CeNiAl₄ (Cmcm, #63) by r²SCAN → DOS at EF 0.53 per eV per atom
YNiAuIn (F-43m, #216) by r²SCAN → L* value 81, a* coordinate in CIELAB color space -2, CIE 1976 b* coordinate 19, C* 19
La₂Ni₄Sn₃Sb (P-4m2, #115) by r²SCAN → partial DOS of Sb 5p states at EF per eV and Sb atom 0.21
ZrAgB (Cmcm, #63) by r²SCAN → bulk elastic modulus 157 GPa
LaAsO₃ (R-3m, #166) by r2SCAN+rVV10 → E(VB) − E(VB−1) 0.01 eV
YUS4 (C2/m) by r2SCAN+rVV10 → in-plane electron effective mass 10 mₑ, electron density-of-states effective mass 8.3 mₑ, CB effective density of states at 300 K 6e+20 cm^-3, separation between the lowest conduction band and the next one of the same spin 0.00 eV, hole DOS effective mass 23 mₑ, effective density of states in the valence band at 300 K 2.7e+21 cm^-3
Cs₂KMn₃Cl₉ (R3m, #160) by HSE06 → largest sphere-integrated Mn moment magnitude 4.47 Bohr magnetons
La₂Rh₂CuGe₃ (Amm2, #38) by r²SCAN → avg. Im ε_inter for λ from 800 to 2500 nm 23
SrMgCuGa₂ (Imm2, #44) by r²SCAN → wavelength of the reflectance dip 650 nm, reflectivity at the dip 55 %
CuMgCoF6 (C2/c) by r2SCAN+U → V/N 11 Å³/atom
NaAlH₃BP₂O₁₀ (C2/c, #15) by r²SCAN → V/N 9 Å³/atom
Cu2NiTi3(PO4)6 (P1) by r2SCAN+U → ΔEf -2.4 eV per atom